- the gas-phase reaction Li(NEtMe) → Li + NEtMe: a collision-limit estimate on PBE0-D3(BJ) (remark: not checked against measurements) log10 of an upper bound on the high-pressure rate constant in s⁻¹ (200 °C) -8.1, log10 of an upper bound on the high-pressure rate constant in s⁻¹ (300 °C) -3.9, log10 of an upper bound on the high-pressure rate constant in s⁻¹ (400 °C) -0.8